r2SCAN meta-GGA predicts that olivine-type Mg₂GeSe₄ (remark: without LO-TO splitting) has a top zone-centre optical mode of 319 cm^-1.